Simulation summary

PBEsol ΔSCF on r2SCAN geometries run on 4H-SiC, Mg-Ti pair (Mg_Si–Ti_Si), 4H polytype, charge -2, on the Si site with 4 C at 1.88 to 1.89 Å, atom: Ti with 4 C at 1.91 to 2.04 Å, part of the defect (remark: such values missed their lab check, which had only other elements) finished: core-level Ti 2p binding-energy shift (relative to Ti on Si's site at charge 0) = -1.10 eV